Computed values

Pu3PbRb3Se8 in R-3m | r2SCAN+rVV10 | sizes of spin moments (with spin-orbit coupling, Pu): 4.21 μB | net spin moment (with spin-orbit coupling): 12.58 μB per formula unit
L21 InHfRh2 | r2SCAN | sizes of spin moments (with spin-orbit coupling, Rh): 0.16 μB | net spin moment (with spin-orbit coupling): 0.34 μB per formula unit